Simulation summary

LaIBr in P-6m2 was studied in PBE+D3(BJ) (remark: doubtful), where its density of states within about 0.4 eV of the Fermi energy equals 0.851 states/eV per atom.
InBP2 in P3m1 was studied in PBEsol, where its density of states within about 0.4 eV of the Fermi energy equals 0.151 states/eV per atom.
WGeSi in Cm was studied in AM05, where its density of states within about 0.4 eV of the Fermi energy equals 0.185 states/eV per atom.
A substitutional Co impurity at the Fe site in L12-ordered Fe3Pt (x_Co = 8.33%) was studied in PBEsol, where its density of states within about 0.4 eV of the Fermi energy equals 1.070 states/eV per atom, its spin polarization around the Fermi energy equals -48.46 %, its net magnetic moment of the simulation cell (spin only) equals 33.01 Bohr magnetons and its max. atomic spin moment m_s equals 2.773 Bohr magnetons.
Within PBEsol, SiRu in P4/mmm (under -0.8% of biaxial strain in the (001) plane) is found to have a density of states within about 0.4 eV of the Fermi energy of 0.142 states/eV per atom.
A neutral O interstitial in copper germanide in P-6m2 (36-atom host supercell) was studied in LDA, where its density of states within about 0.4 eV of the Fermi energy equals 0.271 states/eV per atom.
Within LDA, a neutral Li-on-Ga antisite in Li2AuGa in F-43m (32-atom host supercell) is found to have a density of states within about 0.4 eV of the Fermi energy of 0.294 states/eV per atom.
Within WC, Se substituting for As in In3AsSb2 in P-3m1 (1 in 4) (remark: doubtful) is found to have a density of states within about 0.4 eV of the Fermi energy of 0.455 states/eV per atom.
Within AM05, a neutral Si monovacancy (next to 4 Si) in disilicon carbide in Imm2 (30-atom host supercell) is found to have a density of states within about 0.4 eV of the Fermi energy of 0.104 states/eV per atom.
Within PBE, HfTa3O8 in Pmmm is found to have a density of states within about 0.4 eV of the Fermi energy of 0.386 states/eV per atom.
Within r²SCAN, AuSn2 in Pbca is found to have a density of states within about 0.4 eV of the Fermi energy of 0.354 states/eV per atom.
Hf2Zr3SiCN3 in Imm2 was studied in PBEsol, where its density of states within about 0.4 eV of the Fermi energy equals 0.306 states/eV per atom.
Within revPBE, HfZrSi2 in P21/c is found to have a density of states within about 0.4 eV of the Fermi energy of 0.290 states/eV per atom.
ditantalum silicide in I4/mcm was studied in PBEsol, where its density of states within about 0.4 eV of the Fermi energy equals 0.600 states/eV per atom.
Ga substituting for Si (6-fold site) in Ir2Si3 in P-3m1 (1 in 18) was studied in r²SCAN, where its density of states within about 0.4 eV of the Fermi energy equals 0.181 states/eV per atom.
Within PBE, Ti3WSi8 in C2 is found to have a density of states within about 0.4 eV of the Fermi energy of 0.403 states/eV per atom.